Simulation summary

With r2SCAN-D4//ωB97X-D3(BJ), we obtain for the gas-phase dissociative ionization e⁻ + Li(dmae) → Li⁺ + dmae + 2 e⁻ (dmae: 2-dimethylaminoethoxo) (remark: not checked against measurements) a 0 K thermochemical threshold energy of 9.19 eV.

With r2SCAN-D4//ωB97X-D3(BJ), we obtain for the gas-phase ion-pair formation e⁻ + CuCp(C2Me2) → Cu(C2Me2)⁺ + Cp⁻ + e⁻ (C2Me2: 2-butyne) (remark: not checked against measurements) a 0 K thermochemical threshold energy of 7.82 eV.

Calculations on the gas-phase DEA pathway of TiCl3(OH) with TiCl3⁻ as the ionic fragment and OH as the neutral fragment with PBE0-D3(BJ)//ωB97X-D3(BJ) (remark: not checked against measurements) yield a 0 K thermochemical threshold energy of 2.22 eV.

With CCSD(T)//ωB97X-D3(BJ), we obtain for the gas-phase dissociative ionization e⁻ + SiCpCl2 → SiCpCl + Cl⁺ + 2 e⁻ (remark: not checked against measurements) a 0 K thermochemical threshold energy of 15.45 eV.

Calculations on the gas-phase ion-pair formation e⁻ + CH2FCH=CH2 → C2H3⁺ + CH2F⁻ + e⁻ (parent molecule: 3-fluoropropene) with r2SCAN-D4//ωB97X-D3(BJ) (remark: not checked against measurements) yield a 0 K thermochemical threshold energy of 12.75 eV.

With r2SCAN-D4//ωB97X-D3(BJ), we obtain for the gas-phase DI channel e⁻ + NbO2F → 2e⁻ + NbO2⁺ + F (remark: not checked against measurements) a 0 K thermochemical threshold energy of 13.97 eV.

Calculations on the gas-phase dissociative ionization e⁻ + Ga(C5Me5)Me2 → GaMe2⁺ + C5Me5 + 2 e⁻ with PBE0-D3(BJ)//ωB97X-D3(BJ) (remark: not checked against measurements) yield a 0 K thermochemical threshold energy of 8.50 eV.

Calculations on the gas-phase reaction e + WH2Cl2 → WHCl2 + H⁺ + 2e with PBE0-D3(BJ)//ωB97X-D3(BJ) (remark: not checked against measurements) yield a 0 K thermochemical threshold energy of 16.45 eV.